hexagonal gallium(III) nitride, complex formed by a germanium dopant on a gallium site and a manganese dopant on a gallium site (GeGa–MnGa), charge +1, spin 2, about C1 symmetry, nucleus: Ga with 4 N at 1.93 to 1.98 Å, 3.18 Å from the atom with the most spin by DD-PBE0 on HSE06 geometries → CQ(⁶⁹Ga) 10.4 MHz, local spin population from Voronoi analysis 0.007 electrons